1. Cu3PO4 (copper(I) phosphate) in R3c: r2SCAN meta-GGA theoretical density 5.20 g cm⁻³, decomposition energy (negative if stable) 125 meV atom⁻¹, cohesive energy per atom 4.53 eV/atom